DFT results

cubic KSrIrH6 [F-43m] | r²SCAN | average Bader volume of K 18.5 Å3 | average Bader volume of Sr 19.7 Å3 | average Bader volume of Ir 19.5 Å3 | average Bader volume of H 9.7 Å3